Simulation summary

[r2SCAN meta-GGA] Cu2InAlSeS3 in P1 (remark: signs depend on the cell's orientation): EO coefficient r51 = -0.92 pm/V, EO coefficient r43 = 0.78 pm/V, EO coefficient r13 = -0.72 pm/V, EO coefficient r32 = 0.56 pm/V, EO coefficient r33 = 0.48 pm/V, EO coefficient r61 = 0.39 pm/V
[r²SCAN+rVV10] Rb2AuSbS4 in Pbcm (remark: has imaginary modes): frequency of the most unstable phonon mode = -11 cm⁻¹, phonon cutoff frequency = 425 cm⁻¹, highest LO phonon frequency at Γ = 425 cm⁻¹
[r2SCAN meta-GGA] YMgAl in P-62m: mean onsite force constant of the yttrium atoms = 84 N/m, mean onsite force constant of the magnesium atoms = 74 N/m, mean onsite force constant of the aluminum atoms = 89 N/m
[r²SCAN+rVV10 and r²SCAN] MgGaAlTeSe3 in P1: electron polaron coupling constant α = 0.541, electron-polaron binding energy Eb = 19 meV, electron polaron mass = 0.27 m_e, effective LO phonon energy ħω_LO = 34 meV
[r²SCAN+rVV10 and PBEsol+U] BaFe2Se3 in Pmc2_1: maximum squared thickness-shear coupling factor = 0.6 %, max. e31,f (clamped film) = 0.21 C/m², max. energy harvesting FoM = 0.23 GPa
[HSE06 hybrid DFT] BaNd2ZnO5 in I4/mcm: optical dielectric constant = 4.16, refractive index = 2.04, birefringence Δn = 0.018, below-bandgap Fresnel reflectance = 0.117, clamped-ion polarisability = 16.2 Å³ per formula unit
[r2SCAN meta-GGA] Pb2(SeO4)F2 in C2/c: calculated Eg = 3.72 eV
[r2SCAN meta-GGA] Sr2CuO2Cl2 in I4/mmm: ΔE_hull = 0.0 meV atom⁻¹, cohesive energy = 4.63 eV atom⁻¹, crystallographic density Dx = 4.58 g/cc
[r2SCAN meta-GGA] MnAl2SeS3 in P1, at 600 K: lattice thermal conductivity along the a axis = 3.7 W/(m K), lattice thermal conductivity along the b axis = 3.8 W/(m K), κph ∥ c = 4.5 W/(m K)
[HSE06 + SOC] BaAu2SnS4 in C222_1: intrinsic Saa(900 K) = -332 uV/K, Seebeck coefficient along b at zero doping and T = 900 K = 132 uV/K, thermopower S (undoped, c direction, 900 K) = 107 uV/K
[r²SCAN + SOC] Na2UTe2O10 in C2/m, p-type conduction (remark: The holes are so heavy that they may hop rather than move in bands, which the calculation assumes): 900 K Seebeck coefficient when doped to 1e+18 carriers per cubic centimeter = 845 uV/K, 900 K Seebeck coefficient when doped to 1e+19 carriers per cubic centimeter = 646 uV/K, 900 K Seebeck coefficient when doped to 1e+20 carriers per cubic centimeter = 448 uV/K, 900 K Seebeck coefficient when doped to 1e+21 carriers per cubic centimeter = 250 uV/K
[r2SCAN meta-GGA] Bi2ZnO6 in P-31m (remark: without LO-TO splitting): highest optical phonon frequency at Γ = 557 cm⁻¹
[HSE06 + SOC] HP-Bi2O3, p-type conduction: maximum power factor per unit relaxation time (PF/τ) at 300 K = 11 ×10¹⁰ W/(m K² s), maximum power factor per unit relaxation time (PF/τ) at 600 K = 21 ×10¹⁰ W/(m K² s), maximum power factor per unit relaxation time (PF/τ) at 900 K = 27 ×10¹⁰ W/(m K² s)
[r2SCAN meta-GGA] fluorite-type NiSi2: shortest Ni–Si bond length = 2.33 Å
[r2SCAN meta-GGA] BaCaMg2Ge2 in P-3m1: DOS-weighted average phonon frequency ωav = 151 cm⁻¹, first-moment Debye temperature = 289 K, width of the largest phonon bandgap = 43 cm⁻¹, zero-point vibrational energy = 28.0 meV atom⁻¹, cv at 298 K = 0.382 kJ/(kg K)
[r2SCAN meta-GGA] La4Sn2O in I4/mmm (remark: has imaginary modes; without LO-TO splitting): highest optical phonon frequency at Γ = 353 cm⁻¹
[r²SCAN+rVV10] SrMgTe2 in R-3m: mean onsite force constant of the strontium atoms = 69 N/m, mean onsite force constant of the magnesium atoms = 38 N/m, mean onsite force constant of the tellurium atoms = 71 N/m
[r2SCAN meta-GGA] CuRu3O12 in R3c: shortest Ru–O bond length = 1.68 Å, shortest Cu–O bond length = 2.01 Å
[r²SCAN + SOC] BiInS2 in R-3m, p-type conduction (remark: The undoped crystal's own electrons and holes change the coefficient by 10 μV/K or more up to 10²¹ per cm³ at 300 K, up to 10²¹ at 600 K and up to 10²¹ at 900 K, and the second set's often at heavier doping and lower temperature too. Those values, of which some even have their sign reversed, hang on the overlap, and on giving electrons and holes the same relaxation time. r2SCAN can close a real gap. HSE06 gives these bands no gap): 900 K Seebeck coefficient when doped to 1e+18 carriers per cubic centimeter = -5 uV/K, 900 K Seebeck coefficient when doped to 1e+19 carriers per cubic centimeter = -5 uV/K, 900 K Seebeck coefficient when doped to 1e+20 carriers per cubic centimeter = -5 uV/K, 900 K Seebeck coefficient when doped to 1e+21 carriers per cubic centimeter = -7 uV/K
[r2SCAN meta-GGA] Ca3(BO3)2 in R-3c: thermal-expansion term (dE_g/dT)_TE at 300 K = -0.33 meV/K, band gap shift due to zero-point lattice expansion = -62 meV, thermal expansion (TE) correction to the static-lattice bandgap at 300 K = -127 meV
[r²SCAN+rVV10] BaLaAgSe2S in Cmcm: shortest Ag–S bond length = 2.60 Å, shortest Ag–Se bond length = 2.63 Å, shortest La–S bond length = 2.90 Å, shortest Ba–S bond length = 3.17 Å
[r2SCAN meta-GGA] LaCuSn in P6_3/mmc: square root of the mean-square Fermi velocity = 0.49 ×10⁶ m/s, electronic density of states N(EF) for both spin directions = 0.16 per eV per atom, electron-phonon interaction constant λel-ph = 0.11, electron–phonon transport coupling constant λtr = 0.12, median phonon energy weighted by α_tr²F(ω)/ω = 12 meV, phonon energy at 50% accumulation of the 77 K electrical resistivity = 11 meV
[r2SCAN meta-GGA] Hg2P3Cl in C2/c: rms vibrational amplitude of mercury along a single axis at T = 298 K = 0.130 Å, rms vibrational amplitude of phosphorus along a single axis at T = 298 K = 0.094 Å, rms vibrational amplitude of chlorine along a single axis at T = 298 K = 0.147 Å
[r2SCAN meta-GGA] Cu2O(SeO3) in P2_1/c: shortest Se–O bond length = 1.70 Å, shortest Cu–O bond length = 1.92 Å
[HSE06 + SOC] Sn3O4 in P2_1/c, electron transport: 300 K Seebeck coefficient when doped to 1e+18 carriers per cubic centimeter = -493 uV/K, 300 K Seebeck coefficient when doped to 1e+19 carriers per cubic centimeter = -297 uV/K, 300 K Seebeck coefficient when doped to 1e+20 carriers per cubic centimeter = -120 uV/K, 300 K Seebeck coefficient when doped to 1e+21 carriers per cubic centimeter = -25 uV/K
[r²SCAN + SOC] CsNdTa2O7 in P4/mmm, electron transport: 600 K Seebeck coefficient when doped to 1e+18 carriers per cubic centimeter = -540 uV/K, 600 K Seebeck coefficient when doped to 1e+19 carriers per cubic centimeter = -342 uV/K, 600 K Seebeck coefficient when doped to 1e+20 carriers per cubic centimeter = -154 uV/K, 600 K Seebeck coefficient when doped to 1e+21 carriers per cubic centimeter = -40 uV/K
[r²SCAN+rVV10] RbAuCl4 in C2/c, at 300 K: cubic anharmonic force as a percentage of the harmonic force at classical thermal displacements = 20, percentage contribution of four-phonon processes to the scattering of heat-carrying phonons = 17, wave-like tunneling share of κL in percent = 31
[HSE06 + SOC] Zn3In2S6 in P3m1, p-type conduction: 600 K Seebeck coefficient when doped to 1e+18 carriers per cubic centimeter = 592 uV/K, 600 K Seebeck coefficient when doped to 1e+19 carriers per cubic centimeter = 397 uV/K, 600 K Seebeck coefficient when doped to 1e+20 carriers per cubic centimeter = 203 uV/K, 600 K Seebeck coefficient when doped to 1e+21 carriers per cubic centimeter = 26 uV/K
[HSE06 hybrid DFT] Ba2LaInO5 in Cmc2_1: optical dielectric constant = 3.92, refractive index = 1.98, birefringence Δn = 0.080, below-bandgap Fresnel reflectance = 0.108, clamped-ion polarisability = 18.6 Å³ per formula unit
[r²SCAN + SOC] Ca2Ir2Si in C2/c, p-type conduction (remark: The undoped crystal's own electrons and holes change the coefficient by 10 μV/K or more up to 10²¹ per cm³ at 300 K, up to 10²¹ at 600 K and up to 10²¹ at 900 K, and the second set's often at heavier doping and lower temperature too. Those values, of which some even have their sign reversed, hang on the overlap, and on giving electrons and holes the same relaxation time. HSE06 gives these bands no gap): 600 K Seebeck coefficient when doped to 1e+18 carriers per cubic centimeter = -16 uV/K, 600 K Seebeck coefficient when doped to 1e+19 carriers per cubic centimeter = -16 uV/K, 600 K Seebeck coefficient when doped to 1e+20 carriers per cubic centimeter = -17 uV/K, 600 K Seebeck coefficient when doped to 1e+21 carriers per cubic centimeter = -16 uV/K
[HSE06 + SOC] AgO in I4_1/a: intrinsic thermopower at 600 K with a scattering rate proportional to the density of states = -347 uV/K, intrinsic thermopower at 900 K with a scattering rate proportional to the density of states = -256 uV/K
[r2SCAN meta-GGA] BaCuP2O7 in P-1: phonon free energy at 50 K = 87 meV atom⁻¹, phonon free energy at 100 K = 85 meV atom⁻¹, phonon free energy at 200 K = 75 meV atom⁻¹, phonon free energy at 298 K = 59 meV atom⁻¹, phonon free energy at 600 K = -22 meV atom⁻¹, phonon free energy at 1000 K = -181 meV atom⁻¹